At the PET-OMat-S (machine-learned potential) level, γ-Y2Si2O7 (space group P21/c) (-1.5% biaxial strain in the (001) plane) shows an energy difference ΔE with respect to the unstrained lattice of 4.092 meV per atom and an average of the two in-plane principal stresses (tension taken as positive) of -3.370 GPa.

At the CHGNet 0.3.0+D3(BJ) (machine-learned potential) level, zinc blende AlAs (space group F-43m) (-4.5% biaxial strain in the (001) plane, other dimensions held) shows an energy difference ΔE with respect to the unstrained lattice of 48.07 meV per atom and an average of the two in-plane principal stresses (tension taken as positive) of -8.755 GPa.

According to Vashishta (force field), SiO2 (space group Pccn) (+2% biaxial strain in the (100) plane) has an energy difference ΔE with respect to the unstrained lattice of 2.647 meV per atom and an average of the two in-plane principal stresses (tension taken as positive) of 1.546 GPa.

At the r²SCAN+D4 level, S (space group P3121) (+0.8% biaxial strain in the (11-20) plane) shows an energy difference ΔE with respect to the unstrained lattice of 0.710 meV per atom and an average of the two in-plane principal stresses (tension taken as positive) of 0.560 GPa.

At the MACE-MPA-0 (machine-learned potential) level, Ti2WGe6 (space group C222) (-1.5% biaxial strain in the (001) plane) shows an energy difference ΔE with respect to the unstrained lattice of 6.064 meV per atom and an average of the two in-plane principal stresses (tension taken as positive) of -4.248 GPa.

At the rev-vdW-DF2 level, Sn6S (space group P-31c) (+1% biaxial strain in the (0001) plane, other dimensions held) (remark: doubtful) shows an energy difference ΔE with respect to the unstrained lattice of 1.745 meV per atom.

According to PBEsol+D3(BJ), NaLiSiH6 (space group F-43m) (+1% uniaxial strain along [111]) has an energy difference ΔE with respect to the unstrained lattice of -0.031 meV per atom and a uniaxial stress (+ tensile, − compressive) of 0.577 GPa.

According to DFT (r2SCAN), In2GeSiO7 (space group Cm) (-1.5% biaxial strain in the (100) plane) has an energy difference ΔE with respect to the unstrained lattice of 3.799 meV per atom and an average of the two in-plane principal stresses (tension taken as positive) of -3.282 GPa.

According to SevenNet-l3i5 (machine-learned potential), LuYZrTa (space group Pmm2) (-2.25% biaxial strain in the (001) plane) has an energy difference ΔE with respect to the unstrained lattice of 10.17 meV per atom and an average of the two in-plane principal stresses (tension taken as positive) of -2.939 GPa.

At the DFT-PBEsol level, MgCdNF (space group P3m1) (+3% biaxial strain in the (0001) plane, other dimensions held) shows an energy difference ΔE with respect to the unstrained lattice of 13.33 meV per atom and an average of the two in-plane principal stresses (tension taken as positive) of 4.636 GPa.

According to DFT (LDA), a sheet of WMoS4 (+4% biaxial strain in its plane) has an energy difference ΔE with respect to the unstrained lattice of 47.00 meV per atom and an avg. in-plane σ_2D (tension > 0) of 6.382 N/m.

At the CHGNet 0.3.0+D3(BJ) (machine-learned potential) level, Pb2ZrTiO6 (space group P4mm) (-2% uniaxial strain along [001]) shows an energy difference ΔE with respect to the unstrained lattice of 1.700 meV per atom and a uniaxial stress (+ tensile, − compressive) of -2.050 GPa.

At the EAM (force field) level, Ti6Co3Al7 (space group Pmm2) (+2.4% shear strain between [100] and [010]) shows an energy difference ΔE with respect to the unstrained lattice of 1.611 meV per atom and a shear stress σ_s of 1.344 GPa.

At the PET-OMat-S (machine-learned potential) level, BaCeO2F2 (space group R3m) (+0.5% biaxial strain in the (10-10) plane) shows an energy difference ΔE with respect to the unstrained lattice of 0.244 meV per atom and an average of the two in-plane principal stresses (tension taken as positive) of 0.458 GPa.

At the DFT (r2SCAN) level, tetragonal perovskite PbTiO3 (+1.6% uniaxial strain along [001]) (remark: doubtful: it relaxed to a cell whose proportions differ from the given one's by over 8%) shows an energy difference ΔE with respect to the unstrained lattice of 0.034 meV per atom and a uniaxial stress (+ tensile, − compressive) of 0.218 GPa.

At the SevenNet-0 (machine-learned potential) level, RuCo2PtAl4 (space group Cmmm) (-1.5% biaxial strain in the (001) plane) shows an energy difference ΔE with respect to the unstrained lattice of 3.040 meV per atom and an average of the two in-plane principal stresses (tension taken as positive) of -2.470 GPa.